Mg2Pd9Te (P4/mmm) by DFT-r2SCAN => imaginary part of the interband dielectric function at 0.5 eV 87, imaginary part of the interband dielectric function at 0.75 eV 54, imaginary part of the interband dielectric function at 1 eV 42, imaginary part of the interband dielectric function at 1.25 eV 34, imaginary part of the interband dielectric function at 1.5 eV 30, imaginary part of the interband dielectric function at 2 eV 23
Ag4Pd4Mg (I4/mmm, tetragonal) by DFT-r2SCAN => imaginary part of the interband dielectric function at 3 eV 9.5, imaginary part of the interband dielectric function at 5 eV 4.1
Ga3ZnPd4La2 (P-4m2, tetragonal) by DFT-r2SCAN => imaginary part of the interband dielectric function at 3 eV 8.0, imaginary part of the interband dielectric function at 5 eV 5.9
LaMg6Zn6 (Immm) by DFT-r2SCAN => imaginary part of the interband dielectric function at 0.5 eV 87, imaginary part of the interband dielectric function at 0.75 eV 67, imaginary part of the interband dielectric function at 1 eV 58, imaginary part of the interband dielectric function at 1.25 eV 54, imaginary part of the interband dielectric function at 1.5 eV 54, imaginary part of the interband dielectric function at 2 eV 26
NbTi3Hf4 (Pmm2, orthorhombic) by DFT-r2SCAN => imaginary part of the interband dielectric function at 3 eV 16, imaginary part of the interband dielectric function at 5 eV 7.7
NiFeMnSi (F-43m, cubic) by DFT-r2SCAN => imaginary part of the interband dielectric function at 0.5 eV 26, imaginary part of the interband dielectric function at 0.75 eV 13, imaginary part of the interband dielectric function at 1 eV 11, imaginary part of the interband dielectric function at 1.25 eV 11, imaginary part of the interband dielectric function at 1.5 eV 13, imaginary part of the interband dielectric function at 2 eV 24
AuAg2Ba3 (Cmmm, orthorhombic) by DFT-r2SCAN => imaginary part of the interband dielectric function at 3 eV 7.3, imaginary part of the interband dielectric function at 5 eV 4.5
TiMo (Pmmn) by DFT-r2SCAN => imaginary part of the interband dielectric function at 3 eV 20, imaginary part of the interband dielectric function at 5 eV 13